Simulation summary

PBEsol on HSE06 geometries run on monoclinic HfO2 [P21/c, #14], Ta_Hf–N_O center, charge -1, spin 1/2, on the O site with 4 Hf at a mean 2.20 Å, about C1 symmetry, nucleus: Hf with 7 O at 2.05 to 2.24 Å, 3.44 Å from the atom with the most spin (remark: hardly checked against measurements for such a metal; the isotropic part lacks core polarization) finished: isotropic hyperfine coupling constant of ¹⁷⁷Hf = 23.9 MHz, dipolar ¹⁷⁷Hf hyperfine coupling constant T (A∥ = a_iso + 2T) = -0.45 MHz